At the HSE06 level, cubic PtCuGaAl (F-43m, No. 216) shows a density of states within about 0.2 eV of the Fermi level of 0.184 states/eV per atom and a mean Fermi velocity of 13.81 10⁵ m/s.